[HSE06 on r2SCAN geometries] low-density a-InGaZnO₄ (ρ = 5.24 g/cm³), O atom (bonded to 1 In, 1 Ga and 1 Zn; 2.96 Å from the defect) at interstitial H (charge -1; as H on metal; nearest metals Zn at 1.6 Å, Zn at 1.7 Å, In at 3.3 Å, Zn at 3.4 Å and Zn at 3.4 Å) (remark: such values missed their lab check; a learned potential made the glass; usually not the lowest form at this charge): quadrupole coupling C_Q of ¹⁷O = 4.84 MHz